{"compound": "Li2SrZn4", "space_group": "I4/mmm, No. 139", "method": "r²SCAN", "shear modulus [GPa]": 17, "Young's modulus [GPa]": 45}
{"compound": "CrSb(10-10)/BaCu2Se2(100) interface", "method": "r2SCAN+rVV10 with HSE06 band edges", "remark": "this method failed a lab check: a barrier's change between two metals on one substrate", "electron barrier [eV]": 0.669, "hole barrier [eV]": 1.02}
{"compound": "Bi2OS2(001)/MoSe2(0001) interface", "method": "r2SCAN+rVV10", "work of separation [J/m²]": 0.364, "shortest distance across [Å]": 3.66, "interface dipole [eV]": -0.0123}
{"compound": "monoclinic HfO2(10-1)/SrGd2O4(001) interface", "method": "r2SCAN+rVV10", "work of separation [J/m²]": 1.74, "shortest distance across [Å]": 2.04, "interface dipole [eV]": 1.19}
{"compound": "Ag(111)/monoclinic HfZrO4(102) [ferroelectric hafnia (210)] interface", "method": "r2SCAN+rVV10", "remark": "this method failed a lab check: work of separation", "work of separation [J/m²]": 0.869}
{"compound": "P63/mmc Ti2InN(10-10) on P3121 Te(10-10)", "method": "r2SCAN+rVV10 with HSE06 band edges", "remark": "this method failed a lab check: a barrier's change between two metals on one substrate", "electron barrier [eV]": 0.452, "hole barrier [eV]": -0.0404}
{"compound": "hexagonal C(0001)/NiSi(011) interface", "method": "r2SCAN+rVV10", "work of separation [J/m²]": 0.367, "shortest distance across [Å]": 3.20, "contact potential [eV]": -0.249}
{"compound": "cubic CdS(100)/Cu2ZnSnSe4(100) interface", "method": "r2SCAN+rVV10", "work of separation [J/m²]": 1.80, "shortest distance across [Å]": 2.24, "interface dipole [eV]": 0.599}
{"compound": "vertical LaOI/PbFI heterostructure of monolayers", "method": "r2SCAN+rVV10 with HSE06 band edges", "electron barrier from the lower sheet into the upper [eV]": 1.67}
{"compound": "vertical MoSTe/PtTe2 heterostructure of monolayers", "method": "r2SCAN+rVV10 with HSE06 band edges", "remark": "this method failed a lab check: barrier for holes", "hole barrier from the lower sheet into the upper [eV]": 0.293}
{"compound": "RuO2(110)/MgSe2(100) interface", "method": "r2SCAN+rVV10", "remark": "this method failed a lab check: work of separation", "work of separation [J/m²]": 1.45}
{"compound": "Fm-3m ErSb(100) on P42/mnm SnO2(100)", "method": "r2SCAN+rVV10 with HSE06 band edges", "remark": "this method failed a lab check: a barrier's change between two metals on one substrate; 4f levels left out", "electron barrier [eV]": -0.547, "hole barrier [eV]": 3.40}
{"compound": "Mg2TeSe", "space_group": "R3m, No. 160", "method": "r2SCAN+rVV10", "volume [Å³ per atom]": 29.6}
{"compound": "monolayer MoTe2 on Td-WTe2", "method": "r2SCAN+rVV10", "unrelaxed work of separation [J/m²]": 0.298, "spacing [Å]": 3.49, "work function of the contact [eV]": 4.70, "change of vacuum level on adding the sheet [eV]": 0.0194}
{"compound": "SrS2(001) with a BaAl2O4(0001) overlayer", "method": "r2SCAN+rVV10 with HSE06 band edges", "valence offset (film less substrate) [eV]": -2.04, "conduction offset (film less substrate) [eV]": 1.22}
{"compound": "Hf6N", "space_group": "P-31m", "method": "r2SCAN+rVV10", "work of adhesion to Mg(0001) by r2SCAN+rVV10 [J/m²]": 2.79, "energy of the interface with Mg(0001) by r2SCAN+rVV10 [J/m²]": 0.29, "wetting ratio with Mg(0001) by r2SCAN+rVV10": 1.969}